Simulation summary

* amorphous InGaZnO4 of low density (5.24 g/cm³), O atom (bonded to 2 Ga and 1 Zn; 3.44 Å from the defect) at an O vacancy holding two H (charge 0; as two H on metals; the missing O was bonded to 1 In, 1 Ga and 1 Zn; nearest metals Ga at 1.7 Å, Zn at 1.8 Å, In at 2.7 Å, Zn at 2.8 Å and In at 3.5 Å): r2SCAN meta-GGA (remark: not checked against measurements; a learned potential made the glass; with the core hole its sign may differ) initial-state chemical shift of the O 1s binding energy from its mean in the defect-free film -0.04 eV, initial-state chemical shift of the O 1s XPS binding energy from the same atom's defect-free value 0.01 eV